Simulation summary

9R-barium metasilicate, Li interstitial
functional: the study of a defect (r²SCAN, against HSE06's band edges)
energy of formation of the defect with the Fermi energy at the gap centre, in the growth limit that favours it: 1.16 eV
ΔE_f of the interstitial (E_F at mid-gap, μ of the pure element): 0.00 eV

BaAu2S2(103) slab (I4_1/amd)
functional: r²SCAN+rVV10
valence band maximum below the vacuum level: 4.8 eV

ThTi2O6 (C2/m)
functional: DFT-r2SCAN
ρ: 6.07 g/cc
energy relative to competing phases: 0 meV atom⁻¹
cohesive energy: 7.21 eV per atom
measured: density = 6.08 g/cm³ (β, brannerite, single crystal, from lattice constants, X-ray)

gallium(III) iodate(10-10) slab (P6_3)
functional: DFT-r2SCAN
surface formation energy: 0.5 J m-2

LiMgPdSb(110) slab (F-43m)
functional: DFT-PBEsol
surface formation energy: 0.6 J m-2

Ag2HfBr6 (R-3)
functional: the RPA on parting layers (on PBEsol's orbitals, with r²SCAN+D4's spacing and relaxation)
E_exf (RPA): 11.4 meV/Å²

CuSbAs2 (I-42d)
functional: HSE06+D3
total magnetic moment per atom: 0.0 μB per atom

BaIn2P2 (P2_1/m)
functional: DFT-HSE06
computed smallest valence-to-conduction band separation at the same k-point: 0.95 eV

Ho2Al3Si2 (C2/m)
functional: DFT-r2SCAN
formation energy from the elements: -0.6 eV per atom

Ba6In5N(10-14) slab (R-3c)
functional: RPBE
remark: relaxed again to a volume 8% larger than its try's
DFT-RPBE adsorption energy E_ads of N: -0.55 eV

Ca4Fe2O7 (Cmce)
functional: DFT-r2SCAN
bulk modulus K: 124 GPa

Au2(SeO3)2(SeO4) (Cmc2_1), Mo atom occupying a Se lattice site
functional: the study of a defect (r²SCAN+rVV10, against HSE06's band edges, with one trapped carrier's self-interaction removed)
energy of formation of the defect with the Fermi energy at the gap centre, in the growth limit that favours it: 0.53 eV

chalcopyrite cadmium germanium diarsenide(110) slab
functional: DFT-r2SCAN
r2SCAN energy change on adsorption of CO2 without dissociation: -0.19 eV

Cu2Ga2TeS3 (C2)
functional: r²SCAN+rVV10
ρ: 5.01 g/cc
energy relative to competing phases: 41 meV atom⁻¹
cohesive energy: 3.82 eV per atom

CaRhBi (Pnma)
functional: r²SCAN+rVV10
total magnetic moment per atom: 0.0 μB per atom

Sr4RhPt(010) slab (C2/c)
functional: DFT-r2SCAN
E_ads(H) from r2SCAN: -0.564 eV
r2SCAN E_ad(CO): -1.37 eV
r2SCAN adsorption energy of H relative to that of CO: 0.81 eV